First-principles data

initially bare α-MoO3(010) with 5.4 × 10¹⁴ O atoms/cm² each replaced by 2 Cl, 1.29 nm^2 surface supercell by r2SCAN+rVV10 (remark: a rebuilt layer, which a real surface needn't reach; from a provisional projection; the slab may be too thin) → mean Cl-Mo ICOHP (added Cl bonded to 1 Mo) -4.51 eV, mean Cl-Mo bond order ICOBI (added Cl bonded to 1 Mo) 0.84